Computed values

Li2 Mn3 Nb1 O8 (#12)
functional: r²SCAN+U
volume: 11 Å³ per atom

Na3Cr4O8 (R-3m)
functional: r2SCAN
density: 4.21 g/cm³
energy above competing phases: 17 meV/atom
cohesive energy: 4.93 eV/atom
states at Fermi level: 0.13 per eV per atom

Al1 Cs1 O6 Ti2 (#160)
functional: r2SCAN
net moment: 0.0 μB per atom

YOs2IrB2 (Cmmm)
functional: PBE
net moment: 0.0 μB per atom

As1 Bi1 Ca2 O6 (#36)
functional: HSE06
theoretical least direct gap: 4.58 eV

Au2 Cs1 Sb1 (#141)
functional: HSE06
theoretical band gap: 1.7 eV

H3 Li1 Sr1 (#194)
functional: GW (G0W0@r²SCAN)
theoretical band gap: 4.5 eV

Sc1 Se2 Tl1 (#166)
functional: r²SCAN+rVV10
theoretical least direct gap: 1.35 eV